Calculated properties

compound	space group	functional	result
Ag2ZrIn	Fm-3m	r²SCAN	unscreened Drude plasma frequency ħω_p 4.81 eV; first (lowest) plasmon energy 12.19 eV; threshold photon energy ħω_ib for interband absorption 0.40 eV; αs (opaque sample) 51 %; daylight transmittance of a 10 nm film 30 %; absorptive part ε2 of the interband dielectric function averaged from 800 to 2500 nm 12
Rb2HgNbBr6	R-3m	r2SCAN+rVV10	cell volume per atom 41.7 Å³ per atom
RbK5Br6	C2/m	r2SCAN+rVV10	modulus of elasticity in shear 8.8 GPa; Young's modulus E 22.7 GPa; Poisson's ratio 0.28; crystallographic density Dx 2.94 g/cc; bulk modulus −V(∂P/∂V) 17.3 GPa; elastic anisotropy index Aᵁ 2.8
Ca3Au4Ga4	Immm	r²SCAN	absorption cross section per particle volume (C_abs/V) for a small sphere immersed in water, 400 to 700 nm 37 μm²/μm³; absorption cross section per particle volume (C_abs/V) for a small sphere immersed in water, 700 to 1350 nm 4.0 μm²/μm³